WMnAl2O8 (010) surface (space group Cmmm, no. 65), 9.7 Å thick layer by DFT-r2SCAN -> highest spin magnetic moment among all atomic sites 2.647 Bohr magnetons
NiTa2S4 (space group P-3m1, no. 164), two-dimensional (2D) nanosheet, 2-layer slab by r2SCAN+rVV10 (remark: doubtful: differences from other cells or methods may come from unequal k-meshes, smearings or other settings) -> highest spin magnetic moment among all atomic sites 0.927 Bohr magnetons
CrOCl (space group Pmmn, no. 59), two-dimensional (2D) nanosheet, 2-layer slab by LDA+U -> highest spin magnetic moment among all atomic sites 2.907 Bohr magnetons
YSeF (space group P-6m2, no. 187), As incorporated on the Se sublattice, 5.56% As-doped by DFT-r2SCAN (remark: doubtful) -> highest spin magnetic moment among all atomic sites 0.479 Bohr magnetons
LiMnF4 (space group P21/c), (010) surface, 7.0 Å film by DFT-HSE06 -> highest spin magnetic moment among all atomic sites 3.461 Bohr magnetons
MoOCl3 (space group C2), neutral Cl vacancy (site 1 of 3), 30-atom cell by r2SCAN+rVV10 (remark: doubtful: the cell may not be fully relaxed) -> highest spin magnetic moment among all atomic sites 0.710 Bohr magnetons
RhCuF6 (space group P-31c, no. 163) by TASK -> highest spin magnetic moment among all atomic sites 0.917 Bohr magnetons
CrInCs2I6 (110) surface (space group Fm-3m, no. 225), 12.5 Å thick layer by HISS (remark: not the ground state) -> highest spin magnetic moment among all atomic sites 3.475 Bohr magnetons